Calculated properties

Crystal, Symmetry, Case, Theory, Remark, Result
Mg3CdO4, Pm-3m, -2% biaxial strain in the (001) plane, BLYP, -, energy relative to the unstrained structure 7.235 meV per atom; mean in-plane stress (negative in compression) -5.265 GPa
BaSnHf2O6, Pmm2, -, PBE, -, average electron effective mass 0.87 m0
Al2SbAs, R3m, -0.8% biaxial strain in the (0001) plane, PBE, -, strain perpendicular to the (0001) plane 0.401 %
Ga8P5Bi2Sb, R3m, -, PET-OMAD-S (machine-learned potential), -, K0 61 GPa
MoSiC2, P6_3mc, -, PBEsol, -, electronic density of states near the Fermi level (within about 0.2 eV) 0.347 states/eV per atom; arithmetic mean of the Voigt and Reuss shear moduli 101.9 GPa; polycrystalline Young's modulus (Hill) 265.5 GPa; elastic tensor component C11 375.7 GPa; elastic tensor component C12 157.9 GPa; elastic tensor component C13 123.8 GPa
Ni2In3, P-3m1, +1% biaxial strain in the (11-20) plane, PBEsol, -, electronic density of states near the Fermi level (within about 0.2 eV) 0.329 states/eV per atom; mean in-plane stress (negative in compression) 1.854 GPa
cubic fluorite SnO2, -, -, PBE, doubtful, electronic density of states near the Fermi level (within about 0.4 eV) 0.022 states/eV per atom
SrAu2, P6/mmm, -1% biaxial strain in the (0001) plane, PBE, -, electronic density of states near the Fermi level (within about 0.2 eV) 0.331 states/eV per atom; mean magnitude of the group velocity on the Fermi surface 7.986 10⁵ m/s; energy relative to the unstrained structure 2.453 meV per atom; mean in-plane stress (negative in compression) -1.382 GPa